According to LAK on r2SCAN geometries, an O atom (bonded to 3 Ga; 2.78 Å from the defect) at an O vacancy (charge 0; the missing O was bonded to 2 Ga; nearest metals Ga at 1.4 Å, Ga at 1.6 Å, Ga at 2.7 Å, Ga at 3.6 Å and Ga at 3.6 Å) in amorphous Ga2O3 (a-Ga2O3) (remark: such values missed their lab check; a learned potential made the glass) has a NQCC C_Q for ¹⁷O of 6.18 MHz.
At the r2SCAN level, an O atom (bonded to 2 In and 1 Ga; 3.36 Å from the defect) at an O vacancy (charge 0; the missing O was bonded to 2 In and 2 Ga; nearest metals Ga at 1.6 Å, In at 2.0 Å, In at 2.2 Å, Ga at 2.2 Å and Zn at 3.5 Å) in amorphous InGaZnO_x (In/Ga/Zn molar ratio 2/3/1) (remark: such values missed their lab check; a learned potential made the glass) shows a NQCC C_Q for ¹⁷O of 4.76 MHz and an EFG asymmetry parameter η of 0.26.